Calculated properties

## ZrN in Fm-3m, in tension along [110], other stresses relaxed
r²SCAN results
length of the most stretched Zr–N bond at 12.5% tensile strain: 2.402 Å
length of the most stretched Zr–N bond at 15% tensile strain: 2.429 Å
length of the most stretched Zr–N bond at 17.5% tensile strain: 2.456 Å
length of the most stretched Zr–N bond at 20% tensile strain: 2.484 Å